crystal; case; theory; remark; surface segregation energy from a substitutional site in bulk Mo, solute at its most stable site on either fracture surface (negative if bound) [eV]
Ta at the Σ13 (510)[001] symmetric tilt grain boundary in bcc Mo; one solute atom per 0.76 nm²; DFT (r2SCAN); not checked against measurements; 0.05